Calculations on Cd2Hg2SSe3 in No. 38 with DFT (r2SCAN) yield an elastic Debye temperature θD of 164.5 K.
Calculations on SrScAgSSe2 in No. 63 with DFT (r2SCAN) yield an elastic Debye temperature θD of 281.8 K.
Calculations on Rh3GeBi2 in No. 36 with DFT (PBEsol) yield an elastic Debye temperature θD of 238.4 K.
With MACE-MPA-0 (machine-learned potential), we obtain for L12 PtAu3 in Pm-3m an elastic Debye temperature θD of 169.5 K.
With GFN1-xTB (tight binding), we obtain for Zr4Se7S in No. 160 an elastic Debye temperature θD of 188.0 K.
Calculations on ZrV6Fe2 in No. 12 with SevenNet-l3i5 (machine-learned potential) yield an elastic Debye temperature θD of 291.3 K.
Calculations on Ti2NbWCu2 in No. 99 with PET-OMat-S (machine-learned potential) yield an elastic Debye temperature θD of 334.5 K.
With DFT (PBEsol), we obtain for LuScO3 in No. 194 an elastic Debye temperature θD of 462.1 K.